DFT results

We ran r2SCAN+U on monoclinic Ru2NiBaO8 (No. 12) and found that its electron m* (∥ b) is 2.1 m₀ and its a-axis electron effective mass is 3.6 m₀.
When C14H34B18CoOS4 (P1) is calculated with r2SCAN+rVV10 shifted to the HSE06 gap, the long-wavelength refractive index is 1.91, the high-frequency dielectric constant ε∞ is 3.66, the refractive index at 589 nm is 2.02, the long-wavelength refractive-index anisotropy is 0.371, the birefringence at 589 nm is 0.523 and the lowest photon energy with direct absorption coefficient α_dir ≥ 1 μm⁻¹ is 2.75 eV.